First-principles data

Within PBEsol, InAlO3 (space group Cm) (+0.8% biaxial strain in the (010) plane) is found to have a unit-cell parameter a of 12.13 Å, a b-axis lattice constant of 3.124 Å, a c-axis length of 5.963 Å, a calculated density of 5.609 g/cm³, a mean nearest-neighbour (NN) spacing of 1.905 Å and a shortest Al nearest-neighbour distance of 1.786 Å.
A sheet of Sn4S5Te2Se was studied in PBE, where its unit-cell parameter a equals 3.810 Å, its b-axis lattice constant equals 13.23 Å, its mean nearest-neighbour (NN) spacing equals 2.668 Å, its geometric thickness (center to center of the outermost atoms) equals 3.575 Å, its shortest S nearest-neighbour distance equals 2.587 Å and its maximum distance from S to its first-shell neighbors equals 2.649 Å.
Within PBE, Ge2Bi2Te5 (space group Cm) is found to have a unit-cell parameter a of 13.84 Å, a b-axis lattice constant of 6.213 Å, a c-axis length of 9.754 Å, a calculated density of 6.572 g/cm³, a mean nearest-neighbour (NN) spacing of 2.883 Å and a β angle of the conventional unit cell of 133.7 degrees. Measurements on Ge2Bi2Te5 (trigonal, P-3m1) find a density of 7.17 g/cm³ (293 K, from X-ray cell).
Within PBE, TiZrN2 (space group P4/mmm) (at 8 GPa) is found to have a unit-cell parameter a of 3.119 Å, a c-axis length of 4.399 Å, a calculated density of 6.484 g/cm³, a mean nearest-neighbour (NN) spacing of 2.200 Å, a shortest N nearest-neighbour distance of 2.200 Å and a maximum distance from N to its first-shell neighbors of 2.205 Å.
Within r2SCAN, CaIn (space group Pm-3m) (-2% uniaxial strain along [111]) is found to have a unit-cell parameter a of 3.828 Å, a calculated density of 4.587 g/cm³, a mean nearest-neighbour (NN) spacing of 3.265 Å, a shortest In nearest-neighbour distance of 3.265 Å, a maximum distance from In to its first-shell neighbors of 3.332 Å and an avg. transverse strain ε_T of 0.241 %. In experiments on unstrained CaIn (CsCl type, Pm-3m), a = 3.856 Å.
Ge2VSbTe5 (space group P3m1) (+1% uniaxial strain along [11-20]) was studied in rev-vdW-DF2, where its unit-cell parameter a equals 4.161 Å, its c-axis length equals 16.62 Å, its calculated density equals 6.329 g/cm³, its mean nearest-neighbour (NN) spacing equals 2.869 Å, its shortest Ge nearest-neighbour distance equals 2.877 Å and its maximum distance from Ge to its first-shell neighbors equals 3.106 Å.
alpha-O7P2Sn2 (space group P21/c) (ε_biax = +1.5% in the (001) plane) was studied in PBEsol, where its unit-cell parameter a equals 5.282 Å, its b-axis lattice constant equals 9.854 Å, its c-axis length equals 7.251 Å, its calculated density equals 3.997 g/cm³, its mean nearest-neighbour (NN) spacing equals 1.644 Å and its shortest Sn nearest-neighbour distance equals 2.136 Å. Measurements on unstrained O7P2Sn2 (phase not stated) find a density of 4.009 g/cm³ (amorphous powder).
Within PBEsol, La6CdInC2 (space group P4/mmm) is found to have a unit-cell parameter a of 5.165 Å, a c-axis length of 10.31 Å, a calculated density of 6.549 g/cm³ and a mean nearest-neighbour (NN) spacing of 2.793 Å.